compound & system & method & remark & result \\
\hline
bare amorphous InGaZnO4 & Cl atom (bonded to Ga of the surface) of reacted SiHCl3 (split into Cl2HSi (on O and Zn) and Cl (on Ga)), coverage 0.86 per nm² & PBEsol ΔSCF on r2SCAN+rVV10 geometries & not checked against measurements; one small patch, and a learned potential made the glass; other products may be lower & core-level Cl 2p3/2 binding-energy shift (relative to Cl bonded to Si in gaseous SiHCl3) -1.89 eV \\
am-SiO₂ with a surface OH concentration of 4.1 per nm² & N atom (in a molecule with no bond to the surface; bonded to H and 2 C; accepting an H bond from O) of intact adsorbed HNMe2, coverage 0.69 per nm² & r2SCAN ΔSCF on r2SCAN+rVV10 geometries & its lab check passed, but had no case like this; one small patch, and a learned potential made the glass; the surface is metastable, as it has a lower form; at best metastable, as a reacted form is lower & core-level N 1s binding energy (from the vacuum level of the adsorbate-free surface, calibrated to one measured line) 405.87 eV \\